Calculated properties

crystal, space group, case, theory, result
copper, "Fm-3m, #225", "random substitution of copper by magnesium, N_defects/N_sites = 5.8/100", PBEsol, density 8.75 g/cm³; volume change from the perfect crystal with as many sites (uncertain by 0.5 points or more) 3.3 %
wolfram, "Im-3m, #229", "random substitution of tungsten by rhodium, N_defects/N_sites = 12.0/100", PBEsol, density 18.8 g/cm³; volume change from the perfect crystal with as many sites (uncertain by 0.5 points or more) -1.2 %
solid Ti(C11H21Si2)2(NH2) (C11H21Si2 has SMILES C[Si](C)(C)c1cc[c-]([Si](C)(C)C)c1), -, "molecular crystal, space group P21/c, 4 formula units per primitive cell", rev-vdW-DF2, density 1.166 g/cm³; lattice constant along the unique axis 16.405 Å
RuAl, Pm-3m, "randomly placed Ga atoms on Al sites, 25.0 per 100 lattice sites, or 50% of the Al sites", PBEsol, density 9.36 g/cm³; volume change from the perfect crystal with as many sites (uncertain by 0.5 points or more) 0.4 %
dicobalt silicide, "Pnma, #62", "random substitution of cobalt by silicon, 9% of Co sites or 6.2 defects per 100 total sites, initial magnetic moments parallel", PBEsol, density 7.43 g/cm³; volume change from the perfect crystal with as many sites (uncertain by 0.5 points or more) 2.2 %
elemental ruthenium, "P63/mmc, #194", "randomly distributed substitutional V on Ru sites, N_defects/N_sites = 12.0/100", PBEsol, density 12.0 g/cm³; volume change from the perfect crystal with as many sites (uncertain by 0.5 points or more) -0.2 %
solid Ti(iPr-amd)(C5Me5)(Et), -, "molecular solid, P21/c, 8 f.u. per primitive cell", rev-vdW-DF2, density 1.150 g/cm³; lattice constant along the unique axis 16.809 Å
Al3Sc, Pm-3m, "randomly placed Zr atoms on Sc sites, 5.8 per 100 lattice sites, or 23% of the Sc sites", PBEsol, density 3.36 g/cm³; volume change from the perfect crystal with as many sites (uncertain by 0.5 points or more) -0.3 %